compound  case  method  remark  quadrupole coupling C_Q of ⁶⁷Zn [MHz]
InGaZnO₄ in a low-density amorphous state at 5.53 g/cm³  Zn atom (bonded to 5 O; to 4 O without the defect; 3.23 Å from the defect) at an O vacancy (charge 0; the missing O was bonded to 1 In, 1 Ga and 1 Zn; nearest metals Zn at 2.2 Å, In at 2.2 Å, Ga at 2.6 Å, Zn at 3.2 Å and Zn at 3.3 Å)  LAK on r2SCAN geometries  such values missed their lab check; a learned potential made the glass; it may ionize in a larger cell; the sign means little, as η is near 1  22.3